Calculated properties

| Formula | Space group | Functional | net spin moment [μB per atom] |
|---|---|---|---|
| Cu2Be | I4/mmm | DFT-r2SCAN | 0.00 |
| NbPb4Se2 | P3m1 | DFT-PBEsol | 0.00 |
| Lu2CuSi3 | Imm2 | DFT-r2SCAN | 0.00 |
| Al2VO4(PO4) | P1 | DFT-r2SCAN | 0.00 |
| high-temperature tetragonal niobyl phosphate | - | DFT-r2SCAN | 0.00 |
| YSI | Pmmn | r2SCAN+rVV10 | 0.00 |
| BiRuTe | P21/c | DFT-r2SCAN | 0.00 |
| LiYC | P-6m2 | DFT-HSE06 | 0.00 |
| β-copper monoselenide | - | r2SCAN+rVV10 | 0.00 |
| PON | Ima2 | DFT-PBEsol | 0.00 |
| CsBeI3 | Immm | r2SCAN+rVV10 | 0.00 |
| Zn6Ge3Se5S7 | P1 | DFT-r2SCAN | 0.00 |
| K3GeClF6 | P6_3mc | DFT-r2SCAN | 0.00 |
| SrCaPb2Te4 | P4/mmm | DFT-r2SCAN | 0.00 |
| CaCd(SeCN)4 | I-4 | DFT-r2SCAN | 0.00 |
| ScMg3Pt4 | Im-3m | DFT-r2SCAN | 0.00 |
| WRu2B5 | P-6m2 | DFT-r2SCAN | 0.00 |
| CaAl2Si2 | P-3m1 | DFT-PBEsol | 0.00 |
| magnesium dichloride (MgCl2) | R-3m | DFT-PBE | 0.00 |
| Ac3ScO6 | P2_1/c | DFT-r2SCAN | 0.00 |
| ilmenite-type calcium metaplumbate | R-3 | DFT-HSE06 | 0.00 |
| niobium mononitride (NbN) | I4_1md | DFT-r2SCAN | 0.00 |
| K2Pt2B | Fd-3m | DFT-PBEsol | 0.00 |
| RbYHgS3 | P2_1/m | r2SCAN+rVV10 | 0.00 |